DFT results

## tetragonal MnFe₄Al₃(110) surface (P4/mmm), 7.9 Å thick film
PET-OMat-S (machine-learned potential) results
γ_surf: 2.10 J m⁻²

## Pt2GeSn (Pmmn), (100) surface, 11.9 Å film
HSE06 hybrid DFT results
remark: doubtful: it includes the strain energy of another functional's geometry
γ_surf: 1.10 J m⁻²

## rhombohedral TiW₆(112̄0) surface (R3̄), 5.9 Å thick film
PET-OMAD-S (machine-learned potential) results
γ_surf: 3.66 J m⁻²

## SrCa2MgAu4 (R-3m), (10-10) surface, 4.3 Å film
HSE06 hybrid DFT results
remark: doubtful: it includes the strain energy of another functional's geometry
γ_surf: 0.65 J m⁻²

## orthorhombic MgTi₄N₅(010) surface (Immm), 4.2 Å thick film
DFT (PBEsol) results
γ_surf: 1.42 J m⁻²

## tetragonal LaCuIrGe₂(100) surface (I4̄m2), 4.2 Å thick film
r²SCAN+SOC results
γ_surf: 1.13 J m⁻²

## orthorhombic LaIrGe₂(001) surface (Cmcm), 6.6 Å thick film
r2SCAN meta-GGA results
γ_surf: 1.14 J m⁻²

## Pd5Ag3 (Fmmm), (110) surface, 4.5 Å film
HSE06 hybrid DFT results
remark: doubtful: it includes the strain energy of another functional's geometry
γ_surf: 1.09 J m⁻²